Simulation summary

Within DFT-PBEsol, the (010) MoPRh surface (space group Pnma) (film 5.8 angstroms in thickness) is found to have a surface energy of 2.62 J/m2.